Simulation summary

We ran HSE06 on vanadium on the In site in zinc-blende InP in F-43m (neutral charge state, spin magnetic moment 2 μB) and found that its distance from V to P (the 4 nearest P) is 2.43 Å and its stretching force constant between V and P (the 4 nearest P) is 6.0 eV/Å².